Calculated properties

Calculations on MnV₃Ta₂ (space group R-3m, no. 166) with r²SCAN yield a lowest optical phonon at the zone centre (negative if imaginary) of 160.8 cm⁻¹.
Calculations on ZnPb₂SeTe₂ (space group I-4m2, no. 119) with GGA-PBEsol yield a lowest optical phonon at the zone centre (negative if imaginary) of -29.86 cm⁻¹.
With HSE06, we obtain for Mo₇V (space group P4/mmm, no. 123) a lowest optical phonon at the zone centre (negative if imaginary) of 156.7 cm⁻¹.
With BEEF-vdW, we obtain for AgI3 (space group R-3m) a lowest optical phonon at the zone centre (negative if imaginary) of 27.72 cm⁻¹.
With r²SCAN+D3(BJ), we obtain for ZnN₆ (space group P2₁/c, no. 14) (+1.5% biaxial strain in the (100) plane, other dimensions held) a lowest optical phonon at the zone centre (negative if imaginary) of 28.96 cm⁻¹.
Calculations on LaTa2Ge2 (space group I4/mmm) with MACE-MPA-0 (machine-learned potential) yield a lowest optical phonon at the zone centre (negative if imaginary) of 108.9 cm⁻¹.
Calculations on Zn₂AgY₃ (space group P4/mmm, no. 123) with HSE06 yield a lowest optical phonon at the zone centre (negative if imaginary) of 75.10 cm⁻¹.
Calculations on AlRh₂Ta (space group P4/mmm, no. 123) (on the lattice of WRh2Al) with PET-MAD-S 1.6 (machine-learned potential) yield a lowest optical phonon at the zone centre (negative if imaginary) of 115.5 cm⁻¹.
Calculations on SnSe2 (space group R-3m) with vdW-DF3-opt1 yield a lowest optical phonon at the zone centre (negative if imaginary) of 96.99 cm⁻¹.
Calculations on pyrite-type SnO2 (space group Pa-3) (+1.5% shear strain between [110] and [001]) with rigid-ion Morse (force field) yield a lowest optical phonon at the zone centre (negative if imaginary) of 125.6 cm⁻¹.
Calculations on B11 AuTi (space group P4/nmm, no. 129) (+1.12% shear strain between [110] and [001]) with GGA-PBEsol yield a lowest optical phonon at the zone centre (negative if imaginary) of 104.8 cm⁻¹.
Calculations on SrPt3Si2 (space group P6/mmm) with SevenNet-0 (machine-learned potential) yield a lowest optical phonon at the zone centre (negative if imaginary) of 29.18 cm⁻¹.
Calculations on CuNa₂LiO₂ (space group I4/mmm, no. 139) with GGA-PBEsol yield a lowest optical phonon at the zone centre (negative if imaginary) of 159.2 cm⁻¹, a mean electronic relative permittivity of 3.946, a long-wavelength refractive index (mean over directions) of 1.986 and a birefringence (extraordinary less ordinary index) of 0.166.
Calculations on Ag₂P₂O₇ (space group C2/m, no. 12) (+1.12% shear strain between [001] and [010]) with r²SCAN yield a lowest optical phonon at the zone centre (negative if imaginary) of 58.03 cm⁻¹.
Calculations on ScBiO3 (space group Cc) (+3% biaxial strain in the (001) plane) with r²SCAN yield a lowest optical phonon at the zone centre (negative if imaginary) of 50.22 cm⁻¹.
Calculations on Nowotny–Juza lithium zinc arsenide (at 6 GPa) with GGA-PBEsol yield a lowest optical phonon at the zone centre (negative if imaginary) of 211.0 cm⁻¹ and a birefringence (extraordinary less ordinary index) of 0.000.
Calculations on AlRuTa (space group I4mm, no. 107) with PET-MAD-S 1.6 (machine-learned potential) yield a lowest optical phonon at the zone centre (negative if imaginary) of 156.2 cm⁻¹.
With PET-MAD-S 1.6 (machine-learned potential), we obtain for Cu₈Ru (space group I4/mmm, no. 139) (at 6 GPa) a lowest optical phonon at the zone centre (negative if imaginary) of 141.9 cm⁻¹.
Calculations on Mg2SSe (space group R-3m) (+1% biaxial strain in the (0001) plane, other dimensions held) with r²SCAN yield a lowest optical phonon at the zone centre (negative if imaginary) of 131.3 cm⁻¹.
Calculations on SnMoNb₆ (space group Pm-3, no. 200) with GGA-PBEsol yield a lowest optical phonon at the zone centre (negative if imaginary) of 115.5 cm⁻¹, an electron-phonon coupling constant λ of 0.462 and an electrons' mean free path at 300 K of 3.413 nm.
With MACE-MPA-0 (machine-learned potential), we obtain for Zn₂TiSi (space group P4/mmm, no. 123) (+2% biaxial strain in the (001) plane, other dimensions held) a lowest optical phonon at the zone centre (negative if imaginary) of 126.3 cm⁻¹.
With r²SCAN, we obtain for t-hafnia (+1.8% shear strain between [001] and [110]) a lowest optical phonon at the zone centre (negative if imaginary) of 62.85 cm⁻¹.
Calculations on GeSb₄STe₆ (space group P-3m1, no. 164) with rVV10 yield a lowest optical phonon at the zone centre (negative if imaginary) of 14.73 cm⁻¹.
Calculations on AlInCdSe₃Te (space group P1, no. 1) with r²SCAN yield a lowest optical phonon at the zone centre (negative if imaginary) of 55.07 cm⁻¹, a mean electronic relative permittivity of 6.539 and a long-wavelength refractive index (mean over directions) of 2.557.